Computed values

Task: estimate the r²SCAN+rVV10 shifted to the HSE06 gap result for the cesium cerium plutonium selenide Cs₂CePuSe₄ (P2/m, No. 10).
Answer: n (λ = 589 nm, E nearly ⊥ ab) 2.11, index of refraction at 589 nm along a principal axis tilted 24° from b 2.25 and index of refraction at 24° to the a-axis for a wavelength of 589 nm 2.26

Task: estimate the r²SCAN+rVV10 shifted to the HSE06 gap result for NaAgZrCl6 (P-31c).
Answer: ordinary refractive index at 589 nm 1.91 and RI at 589 nm (along c) 1.87

Q: What does r²SCAN shifted to the HSE06 gap give for Bi4Mg(P2O7)4 (P1)?
A: The index of refraction at 589 nm along a principal axis tilted 36° from b is 1.77, the index of refraction at 46° to the a-axis for a wavelength of 589 nm is 1.83 and the refractive index n for 589 nm light polarised at 46° to the c axis is 1.87.

Task: estimate the r²SCAN shifted to the HSE06 gap result for Li11TiP5 (Cm).
Answer: refractive index at 589 nm for light polarized along b 3.25, index of refraction at 47° to the a-axis for a wavelength of 589 nm 3.35 and refractive index n for 589 nm light polarised at 18° to the c axis 3.87

Task: estimate the r²SCAN+rVV10 shifted to the HSE06 gap result for the cesium thallium actinium bromide CsTl₂AcBr₆ (R3, No. 146).
Answer: ordinary refractive index at 589 nm 1.91 and RI at 589 nm (along c) 1.89

Task: estimate the r²SCAN+rVV10 shifted to the HSE06 gap result for Li₂ZnSiTe₄ (I4̄, No. 82).
Answer: ordinary refractive index at 589 nm 2.75 and RI at 589 nm (along c) 2.81

Q: What does r²SCAN+rVV10 shifted to the HSE06 gap give for YSc2In3Se6 (C2/m)?
A: The refractive index along the a axis at 589 nm is 3.59, the refractive index at 589 nm for light polarized along b is 3.60 and the n(589 nm, E ⊥ ab) is 4.19.

Q: What does r²SCAN shifted to the HSE06 gap give for Ca₆N₃HI₂ (P3̄m1, No. 164)?
A: The ordinary refractive index at 589 nm is 2.31 and the RI at 589 nm (along c) is 2.39.

Q: What does r²SCAN shifted to the HSE06 gap give for the potassium gold sulfide KAuS₅ (Ibam, No. 72)?
A: The refractive index along the a axis at 589 nm is 2.20, the refractive index at 589 nm for light polarized along b is 2.45 and the RI at 589 nm (along c) is 2.69.

Task: estimate the r²SCAN+rVV10 shifted to the HSE06 gap result for the indium gallium selenide InGaSe₃ (P2₁/m, No. 11).
Answer: RI at 589 nm (along c) 2.97, refractive index at 589 nm for light polarized along b 3.05 and index of refraction for 589 nm light polarized perpendicular to the bc-plane 3.14

Q: What does r²SCAN shifted to the HSE06 gap give for palmierite-type Ba₃V₂O₈?
A: The ordinary refractive index at 589 nm is 1.99 and the RI at 589 nm (along c) is 2.01.

Q: What does r²SCAN+rVV10 shifted to the HSE06 gap give for C₄H₅FO₂ (P2₁/c, No. 14)?
A: The refractive index at 589 nm for light polarized along b is 1.63, the index of refraction at 23° to the a-axis for a wavelength of 589 nm is 1.63 and the refractive index n for 589 nm light polarised at 46° to the c axis is 1.74.

Task: estimate the r²SCAN+U shifted to the HSE06 gap result for NaFe(SeO₃)₂ (Pnma, No. 62).
Answer: refractive index along the a axis at 589 nm 1.94, refractive index at 589 nm for light polarized along b 2.08 and RI at 589 nm (along c) 2.02

Task: estimate the r²SCAN shifted to the HSE06 gap result for the silver vanadium selenide AgVSe₂ (Pbcm, No. 57).
Answer: refractive index along the a axis at 589 nm 2.65, refractive index at 589 nm for light polarized along b 2.44 and RI at 589 nm (along c) 3.59

Task: estimate the r²SCAN+rVV10 shifted to the HSE06 gap result for CsK₂Sb₂Br₉ (P3̄m1, No. 164).
Answer: ordinary refractive index at 589 nm 2.46 and RI at 589 nm (along c) 2.50

Task: estimate the r²SCAN shifted to the HSE06 gap + spin-orbit coupling result for Ba3O2At2 (C2/m).
Answer: index of refraction for 589 nm light polarized perpendicular to the bc-plane 2.02, refractive index at 589 nm for light polarized along b 2.09 and RI at 589 nm (along c) 2.15

Q: What does r²SCAN shifted to the HSE06 gap give for the copper scandium oxide Cu₅Sc₅O₁₃ (P1, No. 1)?
A: The refractive index n for 589 nm light polarised at 35° to the c axis is 2.09, the index of refraction at 18° to the a-axis for a wavelength of 589 nm is 2.12 and the RI (λ = 589 nm, close to the ac-plane normal) is 2.61.

Task: estimate the r²SCAN shifted to the HSE06 gap result for Sb₂(SO₄)₃ (P2₁/c, No. 14).
Answer: index of refraction at 62° to the a-axis for a wavelength of 589 nm 1.85, refractive index at 589 nm for light polarized along b 1.85 and refractive index n for 589 nm light polarised at 26° to the c axis 1.86

Q: What does r²SCAN+rVV10 shifted to the HSE06 gap give for CH6BeBr3P (Pc)?
A: The refractive index at 589 nm for light polarized along b is 1.78, the refractive index n for 589 nm light polarised at 11° to the c axis is 1.79 and the index of refraction at 32° to the a-axis for a wavelength of 589 nm is 1.79.

Task: estimate the r²SCAN+rVV10 shifted to the HSE06 gap result for Rb₂NaAsCl₆ (I4/m, No. 87).
Answer: ordinary refractive index at 589 nm 1.93 and RI at 589 nm (along c) 1.94

Task: estimate the r²SCAN shifted to the HSE06 gap result for the cobalt chromium sulfide Co₂CrS₄ (Imma, No. 74).
Answer: refractive index along the a axis at 589 nm 4.89, refractive index at 589 nm for light polarized along b 5.43 and RI at 589 nm (along c) 4.33

Task: estimate the r²SCAN+rVV10 shifted to the HSE06 gap result for C₁₂H₁₀Cl₂NNaO₅ (P1̄, No. 2).
Answer: index of refraction at 589 nm along a principal axis tilted 43° from b 1.55, index of refraction at 42° to the a-axis for a wavelength of 589 nm 1.91 and refractive index n for 589 nm light polarised at 3° to the c axis 2.25

Task: estimate the r²SCAN shifted to the HSE06 gap result for the zirconium oxide ZrO₂ (P4₂/nmc, No. 137).
Answer: ordinary refractive index at 589 nm 2.24 and RI at 589 nm (along c) 2.12
Experimentally, ZrO2 (tetragonal, P42/nmc) has a refractive index of 2.05 (film, visible region, approximate).

Task: estimate the r²SCAN+rVV10 shifted to the HSE06 gap result for ScPSe3S (P-1).
Answer: n (λ = 589 nm, E nearly ⊥ ab) 2.68, index of refraction at 589 nm along a principal axis tilted 6° from b 2.93 and refractive index at 589 nm nearly normal to the bc plane 3.16